Calculated properties

We ran HSE06 on CaLa₂O₆Zr (space group R-3) and found that its calculated least direct gap is 5.97 eV and its calculated band gap with spin-orbit coupling is 5.91 eV. We ran r2SCAN on Yb2IrGe2 (space group C2/m) and found that its shear modulus is 45.5 GPa, its Young's modulus is 116 GPa, its Poisson ratio is 0.28, its density is 11 g/cm³, its hydrostatic bulk modulus is 86.1 GPa and its universal anisotropy index is 0.35. When Ca₈HP₅ (space group I-4) is calculated with r2SCAN, the electron effective mass is 2.50 m_e. We ran r2SCAN on TaFeIrGa (space group F-43m) and found that its states at the Fermi level is 0.29 per eV per atom.